Calculated properties

Within r2SCAN on HSE06 geometries, Re on Al's site in wurtzite AlN in P63mc (charge +2, spin 1, about C3v symmetry, nucleus: N with 1 Re at 1.91 Å and 3 Al at 1.95 to 1.97 Å, 1.91 Å from the atom with the most spin, mean of 3 alike) is found to have a ¹⁴N nuclear quadrupole coupling constant of 1.06 MHz and a spin-up minus spin-down electron count in the atom's Voronoi cell of 0.106 electrons.
The Li_Ga-In_Ga associate in alpha-gallium mononitride (charge -1, spin 1/2, about Cs symmetry, nucleus: N with 3 Ga at 1.94 Å and 1 Li at 2.36 Å, with the most spin) was studied in r2SCAN on HSE06 geometries, where its ¹⁴N nuclear quadrupole coupling constant equals 3.40 MHz and its spin-up minus spin-down electron count in the atom's Voronoi cell equals 0.686 electrons.
Within r2SCAN on HSE06 geometries, Be on B's site next to a vacancy of N in h-BN in P63/mmc (at the measured lattice, charge -1, spin 1/2, about C2v symmetry, nucleus: N with 3 B at 1.46 to 1.52 Å, 1.52 Å from the atom with the most spin, mean of 2 alike) is found to have a ¹⁴N nuclear quadrupole coupling constant of 1.06 MHz and a spin-up minus spin-down electron count in the atom's Voronoi cell of 0.007 electrons.